Computed values

SiOC(CH3)(CHC(CH3)(O)) on Ru(0001); RPBE//rev-vdW-DF2 (remark: the same calculation in rev-vdW-DF2 missed its lab check; some starts fell apart, so it may be short-lived); formation energy (against CH4(g), H2O(g), SiH4(g) and H2(g)) 5.46 eV
COH/Rh(111); rev-vdW-DF2 (remark: this method missed its lab check); formation energy (against CH4(g), H2O(g) and H2(g)) 0.84 eV
CH2CHC(O)CCHC adsorbed on Mo(110); rev-vdW-DF2 (remark: this method missed its lab check); formation energy (against CH4(g), H2O(g) and H2(g)) 4.49 eV
N_O defect in amorphous InGaZnO4, at an O site originally bonded to Ga at 1.88 Å, Ga at 1.96 Å, Zn at 2.08 Å, In at 2.28 Å, Fermi level at the conduction band minimum, against ½N2 and ½O2; HISS (remark: a learned potential made the glass; not checked against measurements, and a related check on crystals missed; one site in one model); formation energy (charge +1) 5.74 eV; formation energy (charge -1) 3.52 eV